Calculations on Cs$_{2}$RbTaPo$_{4}$ in I$\bar{4}$2m, No. 121 with r2SCAN+rVV10 yield an EFG tensor eigenvalue V$_{zz}$ for Cs of -9.16 ×10²¹ V/m², an EFG asymmetry parameter η at the Cs site of 0.28, a modulus of the cesium nuclear quadrupole coupling e²Qq/h of 0.760 MHz, a highest pure quadrupole resonance frequency of cesium of 0.162 MHz, an EFG tensor eigenvalue V$_{zz}$ for Rb of -5.11 ×10²¹ V/m² and an EFG asymmetry parameter η at the Rb site of 0.00.
Calculations on Ba$_{6}$La$_{2}$Al$_{4}$O$_{15}$ in P2/c, No. 13 with r²SCAN yield an EFG tensor eigenvalue V$_{zz}$ for La of -11.7 ×10²¹ V/m², an EFG asymmetry parameter η at the La site of 0.16, a modulus of the lanthanum nuclear quadrupole coupling e²Qq/h of 58.1 MHz and a highest pure quadrupole resonance frequency of lanthanum of 12.4 MHz.